- Mg3WN4 in C2/m, -0.5% biaxial strain in the (001) plane: DFT-HSE06 longest distance from W to its first shell of neighbours 1.889 Å, strain normal to the (001) plane 0.468 %